Computed values

Within rev-vdW-DF2, Pt(MeCp)Me3 adsorbed on bare Rh(111) (coverage 1.01 per nm², intact) (remark: partly dissociated, with a bond stretched by over 18%) is found to have a shortest bond length between an Pt atom of the adsorbate and an Rh atom of the surface of 2.60 Å.